First-principles data

formula, symmetry, method, remark, harmonic average of the effective mass of holes over crystal directions [m_e]
trigonal TlNiGaF6, P312, DFT-r2SCAN, doubtful, 6.860
monoclinic Ge6As4SbP, Cm, TASK, -, 0.311